{"compound": "cubic Ga1 Rh2 Zn1", "space_group": "Fm3̄m, #225", "method": "r2SCAN meta-GGA", "bulk modulus B [GPa]": 209}